Computed values

Q: What does PBEsol give for orthorhombic CuHf2Ni (#38) ((001)-plane biaxial strain: -0.5%) (remark: doubtful)?
A: The mean in-plane stress, positive in tension is -1.104 GPa.

Task: estimate the r2SCAN result for monoclinic ordered CdSe0.25S0.25Te0.5 (#6) ((001) biaxial strain, ε∥ = +2.4%, ε⊥ = 0).
Answer: mean in-plane stress, positive in tension 2.267 GPa

Task: estimate the PBEsol result for Ba2SrTi3O9 (Cmmm) (+1% biaxial strain in the (001) plane, other dimensions held).
Answer: mean in-plane stress, positive in tension 4.114 GPa

Q: What does PBEsol give for β-Ge3N4 (P63/m) (+1.2% biaxial strain in the (0001) plane)?
A: The mean in-plane stress, positive in tension is 4.807 GPa.

Task: estimate the rev-vdW-DF2 result for monoclinic ordered Sn0.5Ge0.5Se0.25S0.25Te0.5 (#6) ((001) biaxial strain, ε∥ = +3%, ε⊥ = 0).
Answer: mean in-plane stress, positive in tension 1.944 GPa

Task: estimate the PBEsol result for trigonal LaLuO3 (#156) ((0001)-plane biaxial strain: +1.6%).
Answer: mean in-plane stress, positive in tension 4.182 GPa

Task: estimate the PBE result for alumotantite (AlO4Ta) ((100) biaxial strain, ε∥ = -3%, ε⊥ = 0).
Answer: mean in-plane stress, positive in tension -18.64 GPa

Q: What does rigid-ion Morse (force field) give for tetragonal ordered Ge0.5Si0.5O2 (#82) ((110)-plane biaxial strain: +1.5%) (remark: doubtful)?
A: The mean in-plane stress, positive in tension is 1.535 GPa.

Q: What does optB88-vdW give for cubic S3W (#221) ((111)-plane biaxial strain: -2.4%)?
A: The mean in-plane stress, positive in tension is -2.685 GPa.

Task: estimate the rev-vdW-DF2 result for orthorhombic PdSSe (#29) ((010)-plane biaxial strain: +1.5%).
Answer: mean in-plane stress, positive in tension 1.793 GPa

Q: What does PBEsol give for orthorhombic AgCu2Sn (#38) ((100)-plane biaxial strain: -1.5%) (remark: doubtful)?
A: The mean in-plane stress, positive in tension is -2.154 GPa.

Q: What does PBEsol give for tetragonal ordered Ba0.5Sr0.5HfO3 (#123) ((100) biaxial strain, ε∥ = +2%, ε⊥ = 0)?
A: The mean in-plane stress, positive in tension is 7.774 GPa.

Q: What does revTPSS give for monoclinic ordered Si0.5Sn0.5 (#8) ((001) biaxial strain, ε∥ = +3%, ε⊥ = 0)?
A: The mean in-plane stress, positive in tension is 3.753 GPa.

Q: What does PBEsol give for tetragonal NaO2Sb (#99) ((110)-plane biaxial strain: +2%) (remark: doubtful)?
A: The mean in-plane stress, positive in tension is 2.337 GPa.

Task: estimate the PBEsol result for gamma-N4Si3 ((001) biaxial strain, ε∥ = +1%, ε⊥ = 0).
Answer: mean in-plane stress, positive in tension 6.940 GPa

Task: estimate the PBEsol result for hexagonal CaCu5 (#191) ((11-20)-plane biaxial strain: +1%) (remark: doubtful).
Answer: mean in-plane stress, positive in tension 1.793 GPa